Computed values

[rev-vdW-DF2] the reaction CCHCHCHC* → CHCHC* + CHC* on Al-terminated Al3Ti(110) (remark: not checked against measurements): surface reaction energy ΔE, each adsorbate in its own cell = 0.39 eV